First-principles data

solid Ba(C2H12B2N)2(dme) (C2H12B2N has SMILES [BH3-][N+]([BH3-])(C)C), molecules joined by long bonds, space group P21/c, 4 formula units per primitive cell | rev-vdW-DF2 | mean r(Ba–O): 2.835 Å | mean r(Ba–B): 3.241 Å | shortest B···H contact between neighbouring molecules: 2.57 Å | shortest C···B contact between neighbouring molecules: 3.45 Å | shortest C···H contact between neighbouring molecules: 2.78 Å | shortest Ba···B contact between neighbouring molecules: 3.38 Å